Simulation summary

MoSeTe (Pnma), sheet, 2 layers
functional: DFT-LDA
workfunction: 4.8 eV

NiSi (100) surface (Pmmn, no. 59), 8.9 Å film
functional: vdW-DF-C09
workfunction: 4.7 eV
experiment: NiSi (Pnma): work function 4.7 eV